[HISS] CdZn7SeTe7 (P1): computed widest gap near the Fermi level = 2.175 eV, computed gap between filled and empty levels = 2.175 eV
[DFT-PBEsol] Nb5IrRh4 (P4/mmm), (110) surface, 8.0 Å film: work function = 4.5 eV
[DFT-PBEsol] FeBiO₄ (Cmmm), neutral V_{Fe} center, 24-atom cell, chemical potentials of the pure elements: defect formation energy = 5.3 eV
[DFT-r2SCAN] Ag₄Al₃ (R3m), (112̄0) surface plane, slab thickness = 4.4 Å (remark: doubtful): density of states within about 0.2 eV of the Fermi level = 0.432 states/eV per atom
[r2SCAN+SOC] Sr₄Pd₅Zn₃ (P6̄m2): density of states within about 0.4 eV of the Fermi level = 0.365 states/eV per atom
[HISS] ordered AlP₀.₂₅As₀.₇₅ (P3m1), (112̄0) surface plane, slab thickness = 6.0 Å (remark: doubtful: it includes the strain energy of another functional's geometry): surface energy = 0.9 J/m²
[AM05] Al4NPAs2 (I-42m): energy of formation = -0.6 eV per atom
[DFT-PBEsol] Fe₂Co₃ (R3̄m), (101̄1) surface plane, slab thickness = 8.5 Å (remark: not the ground state): work function = 4.6 eV
[DFT-HSE06] Pt₁₄BiSi₂₀ (P1), near pair (remark: doubtful: it includes the strain energy of another functional's geometry): interaction energy of the pair (negative for attraction) = -0.052 eV
[DFT-PBEsol] HfZrTi2As2 (I4mm): computed band gap = 0.0 eV
[DFT-r2SCAN] Bi₂Se₃ (P2₁/m), (100) surface plane, slab thickness = 7.2 Å: electron affinity = 4.4 eV
[DFT-PBEsol] Pd₂Au₈InSn (P1̄): density of states within about 0.4 eV of the Fermi level = 0.320 states/eV per atom, energy of mixing from PdAu4In and PdAu4Sn in the C2/m structure = -0.979 meV/atom
[r2SCAN+rVV10] Ta₃W₄Mo (R3): density of states within about 0.4 eV of the Fermi level = 0.706 states/eV per atom
[HSE12] V₅Mo₄Rh (P4/mmm): density of states within about 0.2 eV of the Fermi level = 0.414 states/eV per atom
[DFT-r2SCAN] Cd2HgZn2S5 (Cm), neutral Hg-on-Zn antisite (site 2 of 2), 30-atom cell, from the pure elements: defect formation energy = 1.5 eV
[DFT-HSE06] KIn2ClBr2 (I4/mmm, #139), potassium-site rubidium, sublattice concentration 1/5: computed widest gap near the Fermi level = 2.280 eV, computed gap between filled and empty levels = 2.280 eV